Calculated properties

Calculations on BaNa₄O₃ [P3̄1m] with DFT (r2SCAN) yield a ΔEf of -1.65 eV atom⁻¹. Calculations on CuKTe₄Y₂ [R3m] with r2SCAN+rVV10 yield a ΔEf of -1.34 eV atom⁻¹. Calculations on Al₉Ba₄Ca₂ [R3m] with DFT (r2SCAN) yield a ΔEf of -0.27 eV atom⁻¹. Calculations on Cu₄Si₄Zr₃ [Immm] with DFT-PBEsol yield a ΔEf of -0.66 eV atom⁻¹. With DFT (r2SCAN), we obtain for TbCu2In [Fm-3m] a ΔEf of -0.38 eV atom⁻¹. With DFT (r2SCAN), we obtain for FOSc [Fddd] a ΔEf of -4.00 eV atom⁻¹. With DFT (r2SCAN), we obtain for Li2CaMgF6 [Iba2] a ΔEf of -3.67 eV atom⁻¹. Calculations on BaP₂Pt₂Ra [P3̄m1] with DFT (r2SCAN) yield a ΔEf of -1.11 eV atom⁻¹. Calculations on Dy5Pd2Cd [I4/mcm] with DFT (r2SCAN) yield a ΔEf of -0.58 eV atom⁻¹. Calculations on HgNa₂S₂ [Ibam] with DFT (r2SCAN) yield a ΔEf of -0.84 eV atom⁻¹. With DFT-PBEsol, we obtain for CuGaLa [Pnma] a ΔEf of -0.47 eV atom⁻¹. With DFT-PBE, we obtain for Ca₂PtY [Pnma] a ΔEf of -0.60 eV atom⁻¹.